At the PBEsol level, Mg2CuHg3O6 in C2/m shows a mass density of 8.560 g/cm3, a mean distance to the closest neighbouring atom of 2.011 Å, a cell length a of 5.492 Å, a b-axis lattice constant of 9.511 Å, a lattice constant c of 6.321 Å and a lattice angle β of the conventional cell of 107.9 degrees.

According to CHGNet 0.3.0 (machine-learned potential), V6Cr2Mo3In in Immm (at 3 GPa) has a volume per atom of 14.0 Å³/atom.